Computed values

r2SCAN+U and HSE06 run on infinite-layer SrFeO2 finished: static relative permittivity = 14.5
r2SCAN meta-GGA run on monoclinic Ca2GaVO6 (space group P21/c) finished: maximum phonon frequency = 799 cm^-1, mean phonon frequency = 347 cm^-1, Debye temperature θD from the average phonon frequency = 665 K, width of the largest phonon bandgap = 113 cm^-1, E_ZPE = 64.5 meV/atom, cv at 298 K = 0.655 kJ/(kg K)
HSE06 with spin–orbit coupling run on tetragonal Ta2NiRuSn2 (space group I-42d), holes finished: thermopower S with 1e+18 carriers/cm³ at 600 K = 574 μV K⁻¹, thermopower S with 1e+19 carriers/cm³ at 600 K = 416 μV K⁻¹, thermopower S with 1e+20 carriers/cm³ at 600 K = 250 μV K⁻¹, thermopower S with 1e+21 carriers/cm³ at 600 K = 151 μV K⁻¹
r2SCAN meta-GGA run on BaNb2O6 (space group Pbam) finished: static relative permittivity = 95.5 [expt.: BaNb2O6 (orthorhombic): static permittivity 30 (ceramic, at microwave frequencies)]
r2SCAN meta-GGA run on monoclinic Ba3Al10TiO20 (space group C2/m) finished: static relative permittivity = 11.5
r2SCAN+U+rVV10 run on CdCl2-type nickel(II) iodide (space group R-3m), evaluated at temperature T = 300 K finished: median free path ℓ of the phonons that carry heat = 20 nm, median vg (heat carriers) = 1.7 km s⁻¹, median lifetime of heat-carrying phonons = 11 ps
r2SCAN meta-GGA run on rhombohedral Au4SnP10 (space group R3m) (remark: without LO-TO splitting) finished: highest-frequency Γ mode without LO–TO splitting = 483 cm^-1
r2SCAN meta-GGA run on monoclinic Na4MgSi2Se6 (space group C2) finished: vibrational contribution to the free energy at 50 K = 32 meV/atom, vibrational contribution to the free energy at 100 K = 27 meV/atom, vibrational contribution to the free energy at 200 K = 7 meV/atom, vibrational contribution to the free energy at 298 K = -24 meV/atom, vibrational contribution to the free energy at 600 K = -162 meV/atom, vibrational contribution to the free energy at 1000 K = -404 meV/atom